Simulation summary

At the PBEsol on r2SCAN geometries level, dissolved Ag in ZrN [Fm-3m] (rich limits set by the pure elements or spontaneous vacancies, ignoring other compounds) (remark: the same calculation in r2SCAN missed its lab check) shows a Zr-rich equilibrium activation enthalpy of diffusion via V_Zr, with its most stable site as the zero of energy of 6.54 eV, a Q (V_N mechanism, equilibrium, Zr-rich, from the most stable site) of 3.26 eV, a Q (V_Zr mechanism, equilibrium, N-rich, from the most stable site) of 3.38 eV and a N-rich equilibrium activation enthalpy of diffusion via V_N, with its most stable site as the zero of energy of 11.98 eV.